| Formula | Space group | Functional | Result |
|---|---|---|---|
| chalcopyrite-type CuN2P | - | PBEsol | mean electron effective mass 0.42 m_e |
| PdPtNi2GeSi | P4mm | r2SCAN+rVV10 | density of states within about 0.2 eV of the Fermi level 0.162 states/eV per atom |